Simulation summary

Crystal  Case  Method  Remark  Result
clean (110) facet of Mo  reaction HfCl4 → HfCl4* (between the inhibitors) at a full inhibitor layer of (dimethylamino)trimethylsilane (bound by SiMe3(NMe2) → SiC5H14N* + ½ H2; 2.0 per nm²), A = 1.54 nm², P = 10 Pa  transition-state theory on optB88-vdW//r²SCAN+rVV10  not checked against measurements; from a constrained structure, not a true saddle; the inhibitors move aside, over an unknown barrier; the top may be a constrained point on the way into the layer; with estimated vibrations  base-10 logarithm of the unimolecular rate constant from the adsorbed state in s⁻¹ at 250 °C 9.1
W native oxide, modeled as a-WO$_3$ with 4.1 OH/nm²  reaction O-H* + MoOCl4 → O-MoCl4(OH)*, A = 1.46 nm², P = 10 Pa  transition-state theory on HSE06-D3(BJ)//r²SCAN+rVV10  r2SCAN+rVV10 missed its lab check on sticking probabilities; one patch of a glass that a learned potential made; other bonds change too; the saddle may be that of another motion; with estimated vibrations  base-10 logarithm of the unimolecular rate constant from the adsorbed state in s⁻¹ at 250 °C 2.9
2×1-reconstructed Ge(100) with both atoms of each dimer terminated by one H apiece  reaction Ge-H* + PH3 → Ge-PH2* + H2, A = 1.28 nm², P = 10 Pa  transition-state theory on ωB97M-V//r²SCAN+rVV10  r2SCAN+rVV10 missed its lab check on sticking probabilities; with estimated vibrations  base-10 logarithm of the unimolecular rate constant from the adsorbed state in s⁻¹ at 250 °C -12.5
amorphous SiO$_2$ with 4.1 OH per 100 Å² of surface  reaction O-[C4H12NSi]* + Hf(NEtMe)4 → O-Hf(NEtMe)3* + [C4H12NSi]NEtMe (Hf(NEtMe)4 = tetrakis(ethylmethylamido)hafnium) at a full inhibitor layer of bis(dimethylamino)dimethylsilane (bound by SiMe2(NMe2)2 + H* → SiC4H12N* + C2H7N; 2.1 per nm²), less one molecule per cell,, A = 1.45 nm², P = 10 Pa  transition-state theory on rev-vdW-DF2//r²SCAN+rVV10  not checked against measurements; one patch of a glass that a learned potential made; the reference layer relaxed to a lower form; the slab has a lower form; with estimated vibrations  base-10 logarithm of the unimolecular rate constant from the adsorbed state in s⁻¹ at 250 °C -7.6
amorphous Al$_2$O$_3$ with 7.2 OH per 100 Å² of surface  reaction O-[C4H12NSi]* + MoCp2H2 → O-MoH(C5H5)2* + [C4H12NSi]H (MoCp2H2 = bis(cyclopentadienyl)dihydridomolybdenum) at a full inhibitor layer of bis(dimethylamino)dimethylsilane (bound by SiMe2(NMe2)2 + H* → SiC4H12N* + C2H7N; 1.8 per nm²), less one molecule per cell,, A = 1.11 nm², P = 10 Pa  transition-state theory on optB88-vdW//r²SCAN+rVV10  not checked against measurements; from a constrained structure, not a true saddle; one patch of a glass that a learned potential made; the slab has a lower form; with estimated vibrations  base-10 logarithm of the unimolecular rate constant from the adsorbed state in s⁻¹ at 250 °C -16.8
amorphous HfO$_2$ with 6.7 OH per 100 Å² of surface  reaction O-[C3H9Si]* + Hf(NMe2)4 → O-Hf(NMe2)3* + [C3H9Si]NMe2 (Hf(NMe2)4 = tetrakis(dimethylamido)hafnium) at a full inhibitor layer of methoxytrimethylsilane (bound by SiMe3(OMe) + H* → SiC3H9* + CH4O; 2.5 per nm²), A = 1.19 nm², P = 10 Pa  transition-state theory on optB88-vdW//r²SCAN+rVV10  not checked against measurements; an unconfirmed saddle; one patch of a glass that a learned potential made; other bonds change too; with estimated vibrations  base-10 logarithm of the unimolecular rate constant from the adsorbed state in s⁻¹ at 250 °C -10.8
bare TiN(100)  reaction [C5H4N]* + Ru(tmm)(CO)3 → [C5H4N]Ru(tmm)(CO)2* + CO (Ru(tmm)(CO)3 = tricarbonyl(trimethylenemethane)ruthenium) at a full inhibitor layer of pyridine (bound by pyridine → C5H4N* + ½ H2; 4.5 per nm²), 1.78 nm² cell, gas at 10 Pa  transition-state theory on optB88-vdW//r²SCAN+rVV10  not checked against measurements; from a constrained structure, not a true saddle; its electronic state is in doubt; with estimated vibrations  base-10 logarithm of the unimolecular rate constant from the adsorbed state in s⁻¹ at 250 °C -53.8
clean (0001) facet of Ru  reaction Ru(dmbd)(CO)3 → C9H9O3Ru* + H* (by C-H scission; Ru(dmbd)(CO)3 = tricarbonyl(2,3-dimethylbutadiene)ruthenium) at a full inhibitor layer of butanal (bound by butanal → C4H7O* + ½ H2; 3.8 per nm²), less one molecule per cell,, A = 1.57 nm², P = 10 Pa  transition-state theory on optB88-vdW//r²SCAN+rVV10  not checked against measurements; with estimated vibrations  base-10 logarithm of the unimolecular rate constant from the adsorbed state in s⁻¹ at 250 °C 6.7
amorphous Si3N4 with 4.3 NH2 and 4.3 NH per nm²  reaction N-[C2H6ClSi]* + MoO2Cl2 → N-MoOCl2(O[C2H6ClSi])* at a full inhibitor layer of dichlorodimethylsilane (bound by SiMe2Cl2 + H* → SiC2H6Cl* + HCl; 2.6 per nm²), 1.16 nm² cell, gas at 10 Pa  transition-state theory on rev-vdW-DF2//r²SCAN+rVV10  not checked against measurements; an unconfirmed saddle; its edge-sharing tetrahedra may be unusually reactive; one patch of a glass that a learned potential made; the slab has a lower form; with estimated vibrations  base-10 logarithm of the unimolecular rate constant from the adsorbed state in s⁻¹ at 400 °C -3.3
hydroxylated ZrO$_2$($\bar{1}$11) in the monoclinic phase, with 4.5 bridging OH/nm²  reaction Zr(NMe2)4 → Zr(NMe2)3* + NMe2* (Zr(NMe2)4 = tetrakis(dimethylamido)zirconium) at a full inhibitor layer of bis(dimethylamino)dimethylsilane (bound by SiMe2(NMe2)2 + H* → SiC4H12N* + C2H7N; 2.3 per nm²), A = 1.33 nm², P = 10 Pa  transition-state theory on HSE06-D3(BJ)//r²SCAN+rVV10  not checked against measurements; from a constrained structure, not a true saddle; the reference layer relaxed to a lower form; with estimated vibrations  base-10 logarithm of the unimolecular rate constant from the adsorbed state in s⁻¹ at 250 °C -45.4
bare tetragonal W2N(001), of the β-Mo2N type  reaction H2 → H* + H* (with one H going to the surface's N), A = 1.46 nm², P = 10 Pa  transition-state theory on optB88-vdW//r²SCAN+rVV10  r2SCAN+rVV10 missed its lab check on barriers; its electronic state is in doubt; the adsorbed molecule has a nearly broken bond; the slab has a lower form; with estimated vibrations  base-10 logarithm of the unimolecular rate constant from the adsorbed state in s⁻¹ at 250 °C 1.0
bare Cu(111)  reaction HfCp(NMe2)3 → Hf(C5H5)(NMe2)2* + NMe2* (HfCp(NMe2)3 = (cyclopentadienyl)tris(dimethylamido)hafnium) at a full inhibitor layer of acetylacetone (enol) (bound by Hacac → C5H7O2* + ½ H2; 2.7 per nm²), less one molecule per cell,, 1.48 nm² cell, gas at 10 Pa  transition-state theory on rev-vdW-DF2//r²SCAN+rVV10  not checked against measurements; an unconfirmed saddle; the inhibitors move aside, over an unknown barrier; with estimated vibrations  base-10 logarithm of the unimolecular rate constant from the adsorbed state in s⁻¹ at 250 °C -3.9
clean (110) facet of W  reaction HfCp(NMe2)3 → Hf(C5H5)(NMe2)2* + NMe2* (HfCp(NMe2)3 = (cyclopentadienyl)tris(dimethylamido)hafnium) at a full inhibitor layer of butylphosphonic acid (bound by BuPO3H2 → PC4H10O3* + ½ H2; 5.4 per nm²), A = 1.48 nm², P = 10 Pa  transition-state theory on optB88-vdW//r²SCAN+rVV10  not checked against measurements; a surface atom is drawn up, over an unknown barrier; from a constrained structure, not a true saddle; with estimated vibrations  base-10 logarithm of the unimolecular rate constant from the adsorbed state in s⁻¹ at 250 °C -84.4
bare NiSi(010) surface, indexed in Pnma with b as the shortest axis  reaction HfCl4 → HfCl3* + Cl* at a full inhibitor layer of butanethiol (bound by BuSH → C4H9S* + H*; 4.4 per nm²), less one molecule per cell,, A = 1.13 nm², P = 10 Pa  transition-state theory on optB88-vdW//r²SCAN+rVV10  not checked against measurements; a higher saddle may lie on the way; other bonds change too; the reference layer relaxed to a lower form; the slab has a lower form; with estimated vibrations  base-10 logarithm of the unimolecular rate constant from the adsorbed state in s⁻¹ at 250 °C 3.4
bare cubic TaN(100), distorted  reaction H2 → H* + H* (with one H going to the surface's N), A = 1.54 nm², P = 10 Pa  transition-state theory on rev-vdW-DF2//r²SCAN+rVV10  r2SCAN+rVV10 missed its lab check on barriers; a structure isn't fully relaxed; its electronic state is in doubt; the ideal slab's distortion is peculiar to this cell; with estimated vibrations  base-10 logarithm of the unimolecular rate constant from the adsorbed state in s⁻¹ at 250 °C 7.0